Computed values

crystalline Nb3Ni on amorphous HfO2 with 4.5 O/nm² between them was studied in r2SCAN with HSE06 band edges (remark: a learned potential made the glass; doubtful), where its hole barrier equals 4.059 eV.